Simulation summary

Zn2P2O7 [P21/c]
functional: DFT (r2SCAN)
ΔEf: -2.23 eV/atom
measured: Zn2P2O7 (C2/c): formation enthalpy = -600 kcal/mol, or -2.365 eV/atom (single crystal, 298.15 K)

NbCu₂Al [No. 194]
functional: hybrid DFT (HSE06)
remark: doubtful: it includes the strain energy of another functional's geometry
ΔEf: -0.06 eV/atom

PbO₂ [No. 141]
functional: MACE-MPA-0 (machine-learned potential)
ΔEf: -0.94 eV/atom
measured: PbO2 (plattnerite, P42/mnm): formation enthalpy = -277.4 kJ/mol (298.15 K)

Mo₂Si₃ [No. 116]
functional: PET-OMat-S (machine-learned potential)
ΔEf: -0.10 eV/atom

Ta₄Re₃ [No. 139]
functional: DFT (r2SCAN)
ΔEf: -0.48 eV/atom

Ca₃LaTe₄ [No. 65]
functional: r2SCAN-L
remark: doubtful: it includes the strain energy of another functional's geometry
ΔEf: -1.79 eV/atom

CrPt₂Ag [No. 123]
functional: SevenNet-l3i5 (machine-learned potential)
ΔEf: -0.16 eV/atom

NiNbGe2 [P4/nmm], spins ferromagnetic
functional: OFR2
remark: doubtful: it includes the strain energy of another functional's geometry
ΔEf: -0.38 eV/atom